First-principles data

We ran DFT-PBEsol on an isolated sheet of InF (indium(I) fluoride) and found that its mean distance to the nearest neighbour is 2.318 Å, its height between the outermost atoms is 3.143 Å, its lattice constant a is 4.597 Å, its lattice constant b is 5.633 Å and its mean distance from the In site to its 5 nearest neighbours is 2.664 Å.
When Co3RuAg6Cu6 (space group Pm) (+1% uniaxial strain along [100], other dimensions held) is calculated with DFT-PBEsol, the mean distance to the nearest neighbour is 2.603 Å, the shortest distance from Ag to its first shell of neighbours is 2.658 Å and the longest distance from Ag to its first shell of neighbours is 2.828 Å.
We ran DFT-PBEsol on Mg₄Ir₃ (space group No. 166) (on the lattice of Ir3In4) and found that its mean distance to the nearest neighbour is 2.716 Å and its mean distance from the Mg site to its first shell of neighbours is 2.974 Å.
We ran HSE06+D3 on B₂S₂O₉ (space group No. 5) (+1.5% biaxial strain in the (001) plane, other dimensions held) and found that its mean distance to the nearest neighbour is 1.437 Å, its shortest distance from O to its first shell of neighbours is 1.375 Å and its longest distance from O to its first shell of neighbours is 1.515 Å.
We ran DFT-r2SCAN on Pb2Ti4O9F2 (space group C2/m) (+2% biaxial strain in the (010) plane, other dimensions held) and found that its mean distance to the nearest neighbour is 2.006 Å, its shortest distance from O to its first shell of neighbours is 1.779 Å and its longest distance from O to its first shell of neighbours is 2.116 Å.
We ran DFT-r2SCAN on Pt₂Mo₃W₃ (space group No. 115) (+2.4% biaxial strain in the (001) plane, other dimensions held) and found that its mean distance to the nearest neighbour is 2.832 Å, its shortest distance from Mo to its first shell of neighbours is 2.831 Å and its longest distance from Mo to its first shell of neighbours is 2.874 Å.
We ran DFT-r2SCAN on Cu₂Pd₃Sr (space group No. 191) (on the lattice of SrPd3Au2) and found that its mean distance to the nearest neighbour is 2.822 Å and its mean distance from the Cu site to its 6 nearest neighbours is 2.749 Å.
When GaTi₂N (space group No. 194) (+1.6% uniaxial strain along [1-100], other dimensions held) is calculated with DFT-r2SCAN, the mean distance to the nearest neighbour is 2.257 Å, the shortest distance from Ti to its first shell of neighbours is 2.084 Å and the longest distance from Ti to its first shell of neighbours is 2.099 Å.
We ran DFT-r2SCAN on SnAlCo (space group No. 62) (on the lattice of CoAlGe) and found that its mean distance to the nearest neighbour is 2.387 Å and its mean distance from the Sn site to its 10 nearest neighbours is 2.686 Å.
We ran DFT-PBEsol on LaC₂ (lanthanum carbide) (space group No. 12) (on the lattice of YC2) and found that its mean distance to the nearest neighbour is 1.734 Å and its mean distance from the La site to its 9 nearest neighbours is 2.608 Å.
We ran DFT-r2SCAN on Ga6AlN3Sb4 (space group Imm2) (on the lattice of Ga6AlN3As4) and found that its mean distance to the nearest neighbour is 2.188 Å and its mean distance from the Sb site to its 4 nearest neighbours is 2.459 Å.
We ran DFT-r2SCAN on BaScGeF (space group P4/nmm) (on the lattice of BaAlGeF) and found that its mean distance to the nearest neighbour is 2.630 Å and its mean distance from the Sc site to its 4 nearest neighbours is 2.673 Å.
When M'-yttrium orthotantalate (space group No. 13) (+1.2% shear strain between [010] and [001]) is calculated with DFT-HSE06, the mean distance to the nearest neighbour is 1.970 Å, the shortest distance from Ta to its first shell of neighbours is 1.864 Å and the longest distance from Ta to its first shell of neighbours is 2.198 Å.
When PtFeSi (space group No. 194) (on the lattice of FeNiSi) is calculated with DFT-PBEsol, the mean distance to the nearest neighbour is 2.312 Å and the mean distance from the Pt site to its 11 nearest neighbours is 2.452 Å.
We ran DFT-PBEsol on CrV₂TiC₄ (space group No. 160) (on the lattice of ZrV2CrC4) and found that its mean distance to the nearest neighbour is 2.108 Å and its mean distance from the Ti site to its 6 nearest neighbours is 2.169 Å.
We ran DFT-r2SCAN on RhCaO (space group No. 131) (on the lattice of CaRhN) and found that its mean distance to the nearest neighbour is 2.097 Å and its mean distance from the O site to its 2 nearest neighbours is 1.867 Å.